Calculated properties

1. ZnScGaO4 (R3m), neutral O vacancy: r2SCAN change in net magnetic moment per vacancy 0.00 μ_B
2. trigonal MnCo3Ge2 (P-3m1), neutral point defect V_Co: r2SCAN change in net magnetic moment per vacancy -1.72 μ_B
3. rhombohedral CdIn4As4Se (R3m), neutral point defect V_Se: r2SCAN+rVV10 change in net magnetic moment per vacancy 0.00 μ_B
4. trigonal ScAgPo2 (P3m1), neutral point defect V_Ag: r2SCAN+rVV10 change in net magnetic moment per vacancy 0.00 μ_B
5. monoclinic Zn2Al2S5 (P21), neutral point defect V_Zn: r2SCAN change in net magnetic moment per vacancy 0.00 μ_B
6. orthorhombic YCoNi (Imma), neutral point defect V_Y: r2SCAN change in net magnetic moment per vacancy 0.71 μ_B
7. tetragonal HfNi2Ir (P4/mmm), neutral point defect V_Ni: r2SCAN change in net magnetic moment per vacancy -0.60 μ_B
8. rhombohedral MgB9N (R-3m), neutral point defect V_Mg: r2SCAN change in net magnetic moment per vacancy 0.83 μ_B
9. hexagonal K2Mo9Se9 (P63/m), neutral point defect V_Se: r2SCAN change in net magnetic moment per vacancy 0.85 μ_B
10. monoclinic Sc2Ti2O7 (C2/m), neutral point defect V_O: r2SCANh change in net magnetic moment per vacancy 0.00 μ_B
11. orthorhombic SrPdGa3 (Cmcm), neutral point defect V_Sr: PBEsol change in net magnetic moment per vacancy 0.00 μ_B
12. monoclinic Ca2Pt2Ge (C2/c), neutral point defect V_Ca: LDA change in net magnetic moment per vacancy 0.00 μ_B
13. InGa2N3 (P63mc), neutral Ga vacancy: r2SCAN change in net magnetic moment per vacancy 0.00 μ_B
14. zeta-dimanganese nitride (Pbcn), neutral point defect V_N: r2SCAN change in net magnetic moment per vacancy 0.21 μ_B
15. cubic perovskite strontium metagermanate, neutral point defect V_O: r2SCAN change in net magnetic moment per vacancy 0.00 μ_B
16. HgGeSe (P21/m), neutral Se vacancy: r2SCAN+rVV10 change in net magnetic moment per vacancy 0.00 μ_B
17. CdZn2S3 (Cmc21), neutral Zn vacancy: r2SCAN change in net magnetic moment per vacancy 0.00 μ_B
18. CaF2-type nickel disilicide, neutral point defect V_Ni: r2SCAN change in net magnetic moment per vacancy 0.00 μ_B
19. orthorhombic LaRu2AsN (Cmcm), neutral point defect V_N: r2SCAN change in net magnetic moment per vacancy 0.00 μ_B
20. tetragonal Ca2Ge7O16 (P-4b2), neutral point defect V_Ge: PBE0 change in net magnetic moment per vacancy 0.00 μ_B
21. monoclinic Ca2NiIrO6 (P21/c), neutral point defect V_O: r2SCAN change in net magnetic moment per vacancy 1.36 μ_B
22. TlAgCd2Se4 (Cm), neutral Se vacancy: r2SCAN change in net magnetic moment per vacancy 0.00 μ_B
23. monoclinic Ti8C2N3 (C2/m), neutral point defect V_N: r2SCAN change in net magnetic moment per vacancy 0.00 μ_B
24. triclinic Mg2Zr5O12 (P-1), neutral point defect V_O: r2SCAN change in net magnetic moment per vacancy 0.00 μ_B
25. Y2ZnS4 (Fd-3m), neutral S vacancy: r2SCAN (remark: unsure) change in net magnetic moment per vacancy 0.00 μ_B
26. monoclinic Mg5Au2Cd4 (C2/m), neutral point defect V_Cd: r2SCAN change in net magnetic moment per vacancy 0.00 μ_B
27. monoclinic ScAl3N4 (Cm), neutral point defect V_Al: r2SCAN change in net magnetic moment per vacancy 3 μ_B
28. tetragonal AgCuCdSnSe4 (I-4), neutral point defect V_Cu: r2SCAN change in net magnetic moment per vacancy 0.00 μ_B
29. orthorhombic Pb2PtO4 (Pbam), neutral point defect V_O: r2SCAN+rVV10 change in net magnetic moment per vacancy 0.00 μ_B
30. Y3Mg (P63/mmc), neutral Y vacancy: r2SCAN change in net magnetic moment per vacancy 0.90 μ_B
31. tetragonal Ba2TiO4 (dibarium titanate) (I4/mmm), neutral point defect V_O: r2SCAN (remark: unsure) change in net magnetic moment per vacancy 0.00 μ_B
32. orthorhombic Sc2CuSe (Cmcm), neutral point defect V_Cu: r2SCAN change in net magnetic moment per vacancy 0.58 μ_B